First-principles data

beryllium cadmium selenide BeCd<sub>3</sub>Se<sub>4</sub> (space group P-43m) by DFT (PBEsol) => longitudinal speed of sound in a polycrystal 3.927 km/s, transverse speed of sound in a polycrystal 1.923 km/s, elastic Debye temperature 220.1 K
B2PSb (space group R3m) by DFT (r2SCAN) => lattice constant a 3.474 Å, lattice constant c 34.07 Å, density 4.878 g/cm³, mean distance to the nearest neighbour 2.052 Å, shortest distance between two atoms 1.932 Å